First-principles data

| formula | space group | system | functional | DOS within ~0.4 eV of E_F [states/eV per atom] |
|---|---|---|---|---|
| RhScTi | P4/nmm | substitutional Au on the Rh site (Au(Rh)), 1 out of 8 | HISS | 0.491 |